Calculated properties

crystal	case	method	Eckart tunneling correction factor for the highest transition state at 100 °C	Eckart tunneling correction factor for the highest transition state at 200 °C	Eckart tunneling correction factor for the highest transition state at 300 °C	Eckart tunneling correction factor for the highest transition state at 400 °C
gas-phase abstraction Ir(acac)3 + OH → Ir(CH3C(O)CHC(CH2)O)(acac)2 + H2O	acac: acetylacetonate	ωB97M-V//ωB97X-D3(BJ)	1	1	1	1
gas-phase ligand exchange Pt(CH3)3Cp + SiH3N(CH3)2 → Pt(N(CH3)2)(CH3)2Cp + SiH3CH3	-	ωB97M-V//ωB97X-D3(BJ)	1	1	1	1